3C-SiC (space group F-43m), Cl on C's site, charge +1, no free-carrier scattering, 1e20 defects/cm³; r2SCAN + T-matrix and Boltzmann transport (remark: this method missed its lab check on dopants that give free carriers; the defect's scattering is probably a little low; may not be converged in the phonon mesh); κL (300 K, defect IFC perturbation only): 256 W/m-K